We ran HISS on Pb_{Bi} in La6Bi2AsTe3 [P-1, no. 2] (1 of 6 replaced) and found that its D(E) averaged from about 0.4 eV below to about 0.4 eV above E_F is 0.325 states/eV per atom.
We ran r2SCAN+rVV10+SOC on Br_{Se} in ordered ScSe0.5S0.5 [P63/mmc, no. 194] (1 of 8 replaced) and found that its substitutional energy is 1.21 eV.
When the (010) surface of Mg2Ir2Al [Immm] (5.6 Å film) is calculated with HSE06 (remark: doubtful: it includes the strain energy of another functional's geometry), the E_surf is 2.09 J/m2.
When La2Cr4SiGe3C2 [I4mm, no. 107] is calculated with HSE06, the magnetic moment is 0.65 μ_B/atom.
When a Nb8Co(100) slab [I4/mmm, no. 139] (thickness t = 9.6 Å) is calculated with PET-OMat-S (machine-learned potential), the E_surf is 2.37 J/m2.
When Pb3Sn2S3TeSe [Cm, no. 8] is calculated with PBEsol, the mean bond length at the Se site for 6-fold coordination is 3.033 Å and the mean bond length at the Te site for 6-fold coordination is 3.122 Å.
We ran PBEsol on Sr2Pt4Zn3Al [P-4m2, no. 115] and found that its D(E) averaged from about 0.4 eV below to about 0.4 eV above E_F is 0.335 states/eV per atom, its G_H is 30.45 GPa, its isotropic Young's modulus in the Voigt–Reuss–Hill (VRH) scheme is 83.29 GPa, its c11 is 141.3 GPa, its c12 is 66.97 GPa and its c13 is 96.69 GPa.
When an Y2CF2(11-20) slab [P-3m1, no. 164] (thickness t = 9.1 Å) is calculated with PBEsol, the E_surf is 1.60 J/m2.
We ran r²SCAN on neutral Vac_{Ge} (site 3 of 3) in ordered Sn0.1Ge0.3Si0.6 [Imm2, no. 44] (periodic cell with 30 atoms) (remark: doubtful: a label or description may not fit the structure that was computed) and found that its mean outward displacement of first-shell atoms from the defect site is -0.485 Å.
We ran LDA on neutral Vac_{Zr} (13-fold site) in Zr6AuSn2 [P31m, no. 157] (periodic cell with 27 atoms) and found that its D(E) averaged from about 0.4 eV below to about 0.4 eV above E_F is 1.121 states/eV per atom.
We ran PBEsol on a neutral Fr vacancy in Fr2AgInCl6 [Fm-3m] (40-atom cell, from the pure elements) and found that its ΔE_f is 4.64 eV.
When Zn8S6TeSe [Pm, no. 6] is calculated with B1WC, the optical transition energy (median) is 6.788 eV.
When neutral Al_{Sb} in ordered AlAs0.2Sb0.8 [I-4, no. 82] (periodic cell with 40 atoms) is calculated with r²SCAN, the mean outward displacement of first-shell atoms from the defect site is -0.077 Å and the greatest distance moved by any host atom is 0.112 Å.
We ran HSE06 on Ti_{Sc} (6-fold site) in Sc2Ir [Fd-3m, no. 227] (1 of 16 replaced) and found that its D(E) averaged from about 0.4 eV below to about 0.4 eV above E_F is 0.658 states/eV per atom.
When Sr substituting for La in Ba2LaTaO6 [R-3] (1 in 4) is calculated with PBEsol, the substitutional energy is 3.60 eV.
We ran r²SCAN on a VMnAl2(110) slab [F-43m, no. 216] (thickness t = 12.4 Å) (remark: doubtful) and found that its electron work function is 4.45 eV.
When Cd_{Ag} in La2RuAgC [P4/mmm, no. 123] (1 of 6 replaced) is calculated with HSE06, the substitutional energy is -0.14 eV.
We ran PBEsol on neutral Pb_{i} in PbGe2F6 [C2/m, no. 12] (36-atom supercell, referenced to the pure elements) and found that its ΔE_f is 2.96 eV.
We ran LDA on an YSc2S3(11-20) slab [P-3m1, no. 164] (thickness t = 7.4 Å) (remark: doubtful: it includes the strain energy of another functional's geometry) and found that its E_surf is 1.32 J/m2.
We ran r²SCAN on neutral B_{i} in Pd3Cu13 [Amm2, no. 38] (palladium-rich, 32 atoms/cell) and found that its ΔE_f is 0.88 eV.
When N_{O} (next to 2 Ru) in RuWO5 [Pmma, no. 51] (1 of 20 replaced) is calculated with r²SCAN, the substitutional energy is 2.54 eV.
When MnAuO3 [P-1, no. 2] is calculated with GAM (remark: not the ground state), the maximum spin magnetic moment on a single atom is 3.772 μB.
When neutral N_{C} in Nb2CN [P-6m2, no. 187] (periodic cell with 32 atoms) is calculated with HSE06, the D(E) averaged from about 0.4 eV below to about 0.4 eV above E_F is 0.306 states/eV per atom.
We ran HSE06 on VSnPt2Se8 [C2/m, no. 12] and found that its magnetic moment is 0.16 μ_B/atom.